Computed values

Task: estimate the hybrid DFT (HSE06) result for KAu in Pm3̄m.
Answer: calculated band gap Eg 0.00 eV

Q: What does DFT (r2SCAN) give for Li₃Ce₂HfS₆ in C2/m?
A: The density of states at the Fermi level with spin-orbit coupling is 0.38 per eV per atom.